Simulation summary

compound & symmetry & method & result \\
\hline
Y$_{2}$Ag$_{3}$ & I4/mmm & SevenNet-0 (machine-learned potential) & elastic constant C44 23.01 GPa; Poisson's ratio (Hill average) 0.375; longitudinal speed of sound in a polycrystal 3.606 km/s; transverse speed of sound in a polycrystal 1.612 km/s; elastic Debye temperature 190.9 K \\
Sr2MgAs2 & Cmc21 & HSE06 & calculated band gap 1.85 eV \\